Formula  Symmetry  experiment  Theory  Remark  ΔH$_{f}$ [eV atom⁻¹]
Sn$_{2}$Ge$_{7}$Si$_{3}$  P3m1, #156  -  PET-OMat-S (machine-learned potential)  -  0.1
Mg$_{3}$LiTlO$_{4}$  Cm, #8  -  LAK  -  -2.3
Rh$_{3}$NiRu$_{4}$P$_{4}$  P-43m, #215  -  DFT-HSE06  -  -0.7
YPt3B  P4mm  -  DFT (LDA)  -  -0.9
α-AlF3  R-3c  formation enthalpy -1510.4 kJ/mol (hexagonal, 298 K)  vdW-DF  -  -3.9
PbGe7  I-42m  -  r2SCAN+SOC  doubtful: it includes the strain energy of another functional's geometry  0.1
Cd4As5P3  P2  -  PET-OMAD-S (machine-learned potential)  -  0.0
GaZr$_{4}$Si  I422, #97  -  DFT-r2SCAN  -  -0.7
Bi$_{3}$Sc$_{2}$Sb$_{3}$S$_{12}$  R3, #146  -  DFT-r2SCAN  -  -0.8
TaCu  P4/nmm  -  MS-PBEl  -  0.1
Y8Ru2CoNi  P422  -  MS0  -  -0.2
VGe$_{2}$I$_{6}$  C2/m, #12  -  DFT-r2SCAN  doubtful: it includes the strain energy of another functional's geometry  -0.6
PtNb$_{2}$  P4/nmm, #129  -  TPSS  -  -0.4
SnGa$_{2}$In  P4/mmm, #123  -  DFT-HSE06  -  0.1
InCaGe  P3m1, #156  -  PET-OMAD-S (machine-learned potential)  -  -0.4
CsYO2  R-3m  -  DFT-PBEsol  -  -2.8